Simulation summary

1. [Sn(C₆H₅O₇)(H₂O)]⁻ = [Sn(C₆H₄O₇)(H₂O)]²⁻ + H⁺ (aqueous), ligand, in any protonation state: citrate: ωB97M-V/SMD//B3LYP-D4 with 12 explicit outer waters plus a DLPNO-CCSD(T) correction found without them (remark: the same calculation in ωB97M-V/SMD missed its lab check; the method's mean absolute error on like measurements is 1.9 log units) pKa at 25 °C 3.4
2. the aqueous cleavage of the Si-Si bond of SiF3-SiH3 (a cluster model of silicon) by F⁻ with NH4⁺, 3 further explicit waters, etchant at 1 mol/L, its parts already together, associative path: ωB97M-V/SMD//B3LYP-D4 (remark: this method missed its lab check; in ωB97M-V/SMD it lies below a neighboring minimum, so is no barrier from that side) Gibbs energy of the fourth transition state relative to the separated reactants (2 H transfers, 25 °C) 35.7 kJ/mol